Computed values

Calculations on CuCN2 (Cmcm) with rev-vdW-DF2 (remark: doubtful) yield a DOS near EF (about ±0.4 eV) of 0.349 states/eV per atom.